Computed values

crystal  symmetry  case  theory  result  expt.
MgS (magnesium sulfide)  P6_3mc  -  DFT (PBE)  unit-cell parameter a 4.036 Å; unit-cell edge length c 13.07 Å; mass density 2.030 g/cm³; nearest-neighbor distance averaged over all atoms 2.463 Å  MgS (cubic, Fm-3m): density = 2.68 g/cm³ (298 K)
Ge1 Sn4  R-3m  -  DFT (PBEsol)  unit-cell parameter a 4.507 Å; unit-cell edge length c 55.30 Å; mass density 5.607 g/cm³; nearest-neighbor distance averaged over all atoms 2.722 Å; distance from tin to the closest atom in its first coordination shell 2.652 Å; largest Sn–ligand distance in the first coordination shell 2.834 Å  -
AgAl3  P4/mmm  -3% biaxial strain in the (001) plane  DFT (PBE)  unit-cell parameter a 2.802 Å; unit-cell edge length c 8.156 Å; mass density 4.897 g/cm³; nearest-neighbor distance averaged over all atoms 2.802 Å; distance from aluminum to the closest atom in its first coordination shell 2.802 Å; largest Al–ligand distance in the first coordination shell 2.857 Å  -
Nb1 S1 Te1  P-6m2  -  r2SCAN+D3(BJ)  unit-cell parameter a 3.463 Å; unit-cell edge length c 13.14 Å; mass density 6.148 g/cm³; nearest-neighbor distance averaged over all atoms 2.639 Å; distance from niobium to the closest atom in its first coordination shell 2.504 Å; largest Nb–ligand distance in the first coordination shell 2.775 Å  -